Computed values

ScYN2 [I41/amd], (001) slab, 7.0 Å thick by TASK => EA 1.67 eV
Ni2Ge3O8 [C2/m], (110) slab, 4.9 Å thick by DFT (PBEsol) => EA 5.66 eV
Hf4SSe6Te [Cm], atomically thin sheet, layer count 1 by vdW-DF2 => EA 5.12 eV
RuDyAsO [P4/nmm], (100) slab, 4.0 Å thick by DFT (r2SCAN) => EA 4.23 eV